{"formula": "Ba1 Pt2 Sb2(110) slab", "sg": "C2/m", "case": "14.3 Å thick film", "xc": "MACE-MPA-0 (machine-learned potential)", "surface energy per unit area [J m-2]": 0.56}